Calculated properties

NaTl-type LiZn [Fd-3m, no. 227], (111) surface plane, 10.7-Å-thick slab by DFT (PBE) → average nearest-neighbor distance ⟨dNN⟩ 2.617 Å, film thickness t from the outermost nuclear positions 9.833 Å, minimum distance between any two atoms 2.525 Å
GeP [C2/m], sheet, 2 layers by PBE+D3(BJ) (remark: doubtful: the k-mesh, or the interpolation on it, may be too coarse) → average nearest-neighbor distance ⟨dNN⟩ 2.360 Å, z_max − z_min of the atomic positions 10.63 Å, average layer-to-layer distance 5.715 Å